crystal  space group  system  functional  result
Mg2Cd2I5Cl3  -  two-dimensional (2D) nanosheet  LDA  ionization energy 6.15 eV
ScSe  P-3m1  -  PBE+D3(BJ)  density of states within about 0.4 eV of the Fermi level 0.462 states/eV per atom